Computed values

- CsCrVCl6 (P312), neutral Li_i center, supercell size: 27 atoms, reference: pure elements: r2SCAN+rVV10 formation energy -1.87 eV
- Sr4CaB3PN5 (Pm), widely separated impurity pair: DFT-r2SCAN shortest P···P pair distance d_min 4.444 Å
- TiPt2SSe5 (P3m1), neutral V_Se center (site 2 of 5), simulation box of 36 atoms: DFT-r2SCAN electronic DOS in a window of about ±0.4 eV centered on the Fermi energy 0.252 states/eV per atom
- BaPt4Si4 (I4/m), (100) surface, film thickness 4.2 Å: optPBE-vdW work function φ 4.66 eV